Simulation summary

1. intermetallic Zr<sub>2</sub>Co<sub>3</sub>Os [R-3m]: r²SCAN formation energy -0.3 eV atom⁻¹
2. YbCuGa3 [C2/m]: r²SCAN formation energy -0.5 eV atom⁻¹
3. Mn₂ScRuO₆ [R3]: r2SCAN+U formation energy -2.2 eV atom⁻¹
4. beryllium aluminum boride Be<sub>2</sub>AlB [I4mm]: r²SCAN formation energy 0.4 eV atom⁻¹
5. NaFe2O3 [P-3m1]: r2SCAN+rVV10 formation energy -1.6 eV atom⁻¹
6. sodium copper sulfide NaCuS [Pnma]: HSEsol formation energy -0.8 eV atom⁻¹
7. URhB [P63/mmc]: PBE formation energy -0.3 eV atom⁻¹
8. aluminum vanadium oxide Al<sub>4</sub>V<sub>2</sub>O<sub>11</sub> [P321]: r2SCAN+rVV10 formation energy -2.9 eV atom⁻¹
9. intermetallic Ni<sub>2</sub>Pd<sub>4</sub>CuZn [I4/mmm]: r²SCAN formation energy -0.2 eV atom⁻¹
10. BaAgO<sub>2</sub>Cl [Cmcm]: r2SCAN+rVV10 formation energy -1.6 eV atom⁻¹
11. yttrium bismuth iodide YBiI<sub>6</sub> [P312]: r2SCAN+D4 formation energy -1.1 eV atom⁻¹
12. lutetium beryllium fluoride LuBe<sub>2</sub>F<sub>7</sub> [Cmmm]: PBE formation energy -3.5 eV atom⁻¹
13. PbFCl-type strontium fluoroiodide: PBE0 formation energy -3.0 eV atom⁻¹
14. boron oxyfluoride [Pca2<sub>1</sub>]: r2SCAN+D4 formation energy -2.8 eV atom⁻¹ [measured: B3O3F3 (phase not stated): formation enthalpy -2454 kJ/mol (298.15 K, solution calorimetry)]
15. MnSbF8 [C2/c]: r2SCAN+U+rVV10 formation energy -2.5 eV atom⁻¹
16. Ba2MnNbO6 [I4/mmm]: r²SCAN formation energy -3.0 eV atom⁻¹
17. mercury platinum oxide HgPtO<sub>2</sub> [C2/m]: r2SCAN+rVV10 formation energy -0.4 eV atom⁻¹
18. TaNbO<sub>2</sub>N<sub>2</sub> [Pc]: r2SCANh formation energy -2.1 eV atom⁻¹
19. cesium neptunium oxide CsNpO<sub>4</sub> [P2<sub>1</sub>/c]: r²SCAN formation energy -2.6 eV atom⁻¹
20. BaBe2N2 [P4/mbm]: r2SCAN+rVV10 formation energy -1.2 eV atom⁻¹
21. Rb2HfZr3O9 [R-3m]: r²SCAN formation energy -3.3 eV atom⁻¹
22. intermetallic Li<sub>2</sub>HgSn [P4/nmm]: r²SCAN formation energy -0.3 eV atom⁻¹
23. KAcSiS<sub>4</sub> [P2<sub>1</sub>/m]: HSEsol formation energy -1.7 eV atom⁻¹
24. intermetallic LiYbInPb [Pmmm], NM calculation: r²SCAN formation energy -0.5 eV atom⁻¹